Computed values

surface reaction RuCl2(CO)3(ads) + AlH2(ads) → RuCl(CO)3(ads) + AlH2Cl(ads) on Ru(0001)
functional: harmonic transition-state theory on rev-vdW-DF2
remark: this method missed its lab check on barriers; the barrier may be too low, as DFT didn't follow the whole path
log10 of the forward reaction rate per site in s⁻¹ at unit coverages and 200 °C: 10.0
log10 of the forward reaction rate per site in s⁻¹ at unit coverages and 300 °C: 10.4
log10 of the forward reaction rate per site in s⁻¹ at unit coverages and 400 °C: 10.7
log10 of the site-normalized backward rate constant in s⁻¹ at unit coverages, 300 °C: 1.2